Simulation summary

tetragonal BeAg2I4 (101) surface (I-42m), 16.7 Å slab by HISS => ionization energy 7.11 eV
orthorhombic ordered W0.25Mo0.75Se1.5Te0.5 (Imm2), neutral antisite W on the Se sublattice (site 1 of 3), simulation box of 24 atoms by r2SCAN+rVV10 => total spin moment ms of the cell 2 μ_B, maximum local spin moment 1.145 μ_B
orthorhombic La4SOSe4 (Amm2) by DFT (PBEsol) (remark: doubtful: the cell and its end members may not have kept one structure) => energy of mixing ΔE_mix (reference states: La2SSe2 and La2OSe2, both in space group Cmcm) -22.53 meV/atom
In4GaAs5 (I-4m2), (100) surface, 4.2 Å film by hybrid DFT (HSE06) => electron affinity 3.67 eV